First-principles data

We ran PBE0@PBE on ordered Sn<sub>0.2</sub>Si<sub>0.8</sub>C [#156] and found that its computed energy band gap is 2.12 eV.